Relaxed structures from a DFT study of these cases:
- cleavage on the (100) plane of TaN (Fm-3m)
- the (100) surface of TaN (Fm-3m)

They can include metastable forms, forms that only their symmetry keeps from distorting, and reference structures, such as a clean host or a free molecule. Many lattices were held, and may come from another functional. Learned potentials proposed many of the starting structures, and made any amorphous part.

A slab (14 N and 14 Ta atoms), relaxed in r2SCAN with the first 8 atoms held:
28
Lattice="3.1084 0 0 0 6.2167 0 0 0 27.9" pbc="T T F"
N 0.005 0 12.844
Ta 1.559 1.554 12.844
N 0.005 3.108 12.844
Ta 1.559 4.663 12.844
Ta 0.005 0 15.042
N 1.559 1.554 15.042
Ta 0.005 3.108 15.042
N 1.559 4.663 15.042
N 1.559 1.591 6.116
N 1.559 4.753 6.156
Ta 0.005 3.158 6.394
Ta 0.005 0.082 6.461
Ta 1.559 1.689 8.445
N 0.005 0.03 8.488
Ta 1.559 4.595 8.453
Ta 0.005 3.123 10.439
Ta 0.005 0.04 10.685
N 1.559 1.608 10.657
N 1.559 4.664 10.679
N 0.005 6.152 17.131
N 0.005 3.087 17.267
Ta 1.559 4.532 17.283
Ta 1.559 1.563 17.388
Ta 0.005 0.164 19.208
N 1.559 4.844 19.356
N 1.559 1.516 19.669
Ta 1.559 3.278 20.616
N 0.005 3.417 21.671
